[HSE06 ΔSCF on r²SCAN geometries] wurtzite gallium nitride, indium–tin complex (InGa–SnGa), charge +1, atom: N with 2 Ga at 1.94 to 1.95 Å, 1 Sn at 2.04 Å and 1 In at 2.13 Å, 2.0 Å from the defect (remark: such values missed their lab check): core-level N 1s binding-energy shift (relative to the perfect crystal) = 0.61 eV
[r²SCAN ΔSCF on HSE06 geometries] slab of GaN with SiO2-covered polar faces, N atom (bonded to 1 Si at 1.88 Å and 3 Ga at 1.89 to 1.97 Å; bonded to the added Si; 1.6 Å into the GaN from the interface at the Ga face (0001) of GaN) at a Ga dangling bond (backed by three N) with Si in place of the Ga (charge 0; 0.6 Å into the GaN from the interface at the Ga face (0001) of GaN) in a stack (remark: atoms' shifts narrowly missed their lab check; one small model of the interface): core-level N 1s binding-energy shift (relative to the mean line inside the GaN without the defect) = -0.38 eV